We ran DFT (r2SCAN) on KN3 [R-3m] and found that its directionally averaged hole effective mass (harmonic mean) is 2.338 mₑ.

We ran LMBJ on BaSrAuSb [F-43m] and found that its directionally averaged hole effective mass (harmonic mean) is 0.273 mₑ.

When Ba3Ca2SnS6 [C2] is calculated with hybrid DFT (HSE06) (remark: doubtful), the directionally averaged hole effective mass (harmonic mean) is 1.151 mₑ.

We ran r2SCAN+rVV10 on GaAl2InAs2PSb [Pm] and found that its directionally averaged hole effective mass (harmonic mean) is 0.182 mₑ.

When AgAu2TeSe3I [Cm] is calculated with DFT (PBEsol), the directionally averaged hole effective mass (harmonic mean) is 0.568 mₑ.

We ran DFT (LDA) on ScTaO4 [I-4m2] and found that its directionally averaged hole effective mass (harmonic mean) is 1.678 mₑ, its G_H is 56.48 GPa, its Young's modulus (Voigt–Reuss–Hill average) is 154.0 GPa, its C11 is 428.0 GPa and its C12 is 107.1 GPa.

When MgZn3Se4 [Pm] is calculated with PBEsol+U, the directionally averaged hole effective mass (harmonic mean) is 0.364 mₑ.

When PbHgSe2 [R3m] is calculated with r2SCAN+rVV10 (remark: doubtful), the directionally averaged hole effective mass (harmonic mean) is 1.041 mₑ.

We ran DFT (PBEsol) on Cs2ThI4Br2 [C2/m] (remark: doubtful) and found that its directionally averaged hole effective mass (harmonic mean) is 1.302 mₑ.

When Li2CaSe2 [P-3m1] is calculated with DFT (PBEsol), the directionally averaged hole effective mass (harmonic mean) is 0.486 mₑ, the G_H is 29.75 GPa, the Young's modulus (Voigt–Reuss–Hill average) is 72.42 GPa, the C11 is 80.50 GPa and the C12 is 22.52 GPa.

When Pb3SnTe4 [R-3m] is calculated with optB88-vdW (remark: doubtful), the directionally averaged hole effective mass (harmonic mean) is 0.110 mₑ.

When GaAlB2P4 [Amm2] is calculated with OFR2, the directionally averaged hole effective mass (harmonic mean) is 0.284 mₑ.